PET-OMat-S (machine-learned potential) gives Y₃Sc₂InN₆ [Cm] (under biaxial strain of -2.25% in the (010) plane) an E_strain of 15.74 meV atom⁻¹ and a mean in-plane stress σ∥ (positive = tensile) of -8.564 GPa.